Simulation summary

## tin silicide SnSi2 in Imma, external pressure of 2 GPa
optB86b-vdW results
density of states within about 0.2 eV of the Fermi energy: 0.119 states/eV per atom

## magnesium cadmium oxide Mg2CdO3 in P-3m1
revM11 results
calculated direct band gap: 9.673 eV

## KHSe in R3m
r2SCAN results
volume: 25.4 Å3/atom

## Pt3TeSe5 in R3
HSE06+D3(BJ) results
volume: 19.7 Å3/atom

## SrMgPd2Zn in I-4m2
r2SCAN+SOC results
calculated bandgap: 0.00 eV

## cesium aluminum hydride Cs2AlH5 in P4/mmm
SCAN results
heat of formation: -0.33 eV/atom

## ordered In0.25Al0.25Ga0.5P in Pmm2
PBEsol+D3(BJ) results
mixing energy relative to InGa3P4 and InAl3P4 in the Pmm2 structure: 3.718 meV/atom

## Ba2Mg3In intermetallic in R-3m
SevenNet-0 (machine-learned potential) results
bulk modulus K: 24 GPa

## Cu3Al intermetallic in P63/mmc
PBEsol results
bulk modulus K: 152 GPa

## monteponite (cadmium monoxide)
rMS-RPBEl results
density of states within about 0.4 eV of the Fermi energy: 0.334 states/eV per atom

## magnesium yttrium tin nitride Mg2YSnN in P4/mmm
HSE06 results
calculated bandgap: 0.00 eV

## NbMoCo2 intermetallic in Cmmm
r2SCAN results
electron-phonon resistivity at 300 K: 14.7 uOhm cm